Calculated properties

Within PBEsol, ZrIr3B4 (P63/m) is found to have a density of states within about 0.4 eV of the Fermi level of 0.277 states/eV per atom.
Within PBEsol, PrAsTe (Pnma) is found to have a net magnetic moment of 0.67 μB per atom.
Within HSE03, In$_4$GaNAs$_4$(100) (I$\bar{4}$, no. 82) (9.1 Å slab) is found to have an ionization potential of 5.21 eV.
Within HSE06, Ti$_3$GaC (C2/m, no. 12) is found to have a density of states within about 0.2 eV of the Fermi level of 0.477 states/eV per atom.
Within EAM (force field), Zr$_2$TiNi (P4mm, no. 99) (remark: doubtful: it relaxed to a cell whose proportions differ from the given one's by over 8%) is found to have a shear modulus (Hill average) of 38.38 GPa, a Young's modulus (Hill average) of 103.2 GPa, an elastic constant C11 of 139.6 GPa, an elastic constant C12 of 88.43 GPa, an elastic constant C13 of 101.7 GPa and an elastic constant C33 of 128.3 GPa.
SrCa5Se6 (C2/m) was studied in PBEsol, where its bulk modulus equals 51 GPa.
Tl$_2$S$_2$Te(110) (Cmc2$_1$, no. 36) (11.9 Å slab) was studied in r2SCAN, where its electron affinity equals 3.28 eV.
Within HSE06, a neutral Zn vacancy (site 3 of 3) in Ir6Zn5Ge (Cmmm) (36-atom cell, from the pure elements) (remark: doubtful: it includes the strain energy of another functional's geometry) is found to have a formation energy of 3.06 eV.